| formula | space group | system | measured | method | remark | calculated band gap [eV] |
|---|---|---|---|---|---|---|
| RbLaTe4 (rubidium lanthanum telluride) | P4/nbm | start: r²SCAN | - | GW (G0W0@r²SCAN) | - | 1.28 |
| NaTlSe2 (sodium thallium selenide) | I-42d | - | - | HSEsol | - | 1.53 |
| Mo5B3 (molybdenum boride) | I4/mcm | - | - | PBE | - | 0.00 |
| LiInI4 (lithium indium iodide) | I-4 | - | - | r²SCAN+rVV10 | - | 2.69 |
| KNdSiS4 | P2_1 | - | - | r2SCAN | 4f levels left out | 3.08 |
| MnFeF4 (manganese iron fluoride) | C2/m | - | - | r²SCAN+U | - | 2.53 |
| Be7B26 (beryllium boride) | P1 | - | - | r²SCANh | - | 1.14 |
| tetragonal BaWO4 | - | - | - | G0W0 with spin-orbit coupling | - | 7.22 |
| forsterite (Mg2SiO4) | - | non-spin-polarized | Mg2SiO4 (forsterite, olivine, Pnma): band gap = 8.8 eV (approximate) | r²SCAN+U | - | 5.66 |
| AgPdF3 (silver palladium fluoride) | R-3c | - | - | HSE06 | - | 3.43 |
| ordered NaTa0.5Nb0.5O3 | R3 | start: r²SCAN | - | GW (G0W0@r²SCAN) | - | 6.57 |
| Hg2OBr | C2/c | - | - | HSE06 | - | 2.46 |
| Pb(SeO3)2 | P2_1/c | - | - | HSE06 | - | 2.69 |
| TaS8 (tantalum sulfide) | P1 | - | - | HSE06 | - | 1.23 |
| MgFe(OH)4 | P-3m1 | - | - | r²SCAN+rVV10 | - | 1.07 |
| SiS2 | P21/c | - | - | HSE06 | - | 3.97 |